Within GLLB-SC, Bi4CdTe7 (#164) is found to have a directionally averaged hole effective mass (harmonic mean) of 0.196 mₑ.

M'-YTaO4 (P2/c) was studied in LDA, where its directionally averaged hole effective mass (harmonic mean) equals 1.984 mₑ.

CsNa3S2 (C2/m) was studied in PBEsol (remark: doubtful), where its directionally averaged hole effective mass (harmonic mean) equals 3.697 mₑ.

cubic perovskite silver tantalate was studied in PBEsol, where its directionally averaged hole effective mass (harmonic mean) equals 1.596 mₑ.

Within r2SCAN, BaO6PbSrZr (#25) (remark: doubtful) is found to have a directionally averaged hole effective mass (harmonic mean) of 1.253 mₑ.

Within PBE, AlBi2O6Sc (#123) (remark: doubtful) is found to have a directionally averaged hole effective mass (harmonic mean) of 1.497 mₑ.

Within r2SCAN, GeO4Si (#186) (remark: doubtful) is found to have a directionally averaged hole effective mass (harmonic mean) of 1.847 mₑ.

Cd4HfO8Sn (#10) was studied in r2SCAN (remark: doubtful), where its directionally averaged hole effective mass (harmonic mean) equals 1.499 mₑ.

Within LDA, Al4Ga3N8Y (#6) is found to have a directionally averaged hole effective mass (harmonic mean) of 2.550 mₑ.

Within PBEsol+U, NiCrO4 (nickel chromate) (#62) (remark: doubtful) is found to have a directionally averaged hole effective mass (harmonic mean) of 3.709 mₑ.

Within PBE, AlB2InN4 (#6) (remark: doubtful) is found to have a directionally averaged hole effective mass (harmonic mean) of 0.509 mₑ.

Within LDA, Ag3PO4 (silver phosphate) (#15) (+1% equibiaxial strain in (010)) is found to have a directionally averaged hole effective mass (harmonic mean) of 1.549 mₑ.